{"compound": "Cu2CrS4 (001)", "space_group": "P-42m, #111", "system": "terminated by 2 S, with Cu2Cr beneath", "method": "r²SCAN+rVV10", "cleavage energy [meV/Å²]": 21.6, "tensile surface stress averaged over directions [N/m]": 0.0}
{"compound": "ThOTe (001)", "space_group": "P4/nmm, #129", "system": "Te-terminated, with Th beneath", "method": "r²SCAN", "cleavage energy [meV/Å²]": 7.1, "tensile surface stress averaged over directions [N/m]": 0.2}
{"compound": "Sb3Se4 (0001)", "space_group": "R-3m, #166", "system": "Se-terminated, with Sb beneath", "method": "r²SCAN+rVV10", "cleavage energy [meV/Å²]": 20.2, "tensile surface stress averaged over directions [N/m]": 0.3}
{"compound": "ScPSe2S2 (001)", "space_group": "P-1, #2", "system": "S-terminated, with Se beneath", "method": "r²SCAN+rVV10", "cleavage energy [meV/Å²]": 15.4, "tensile surface stress averaged over directions [N/m]": 0.0}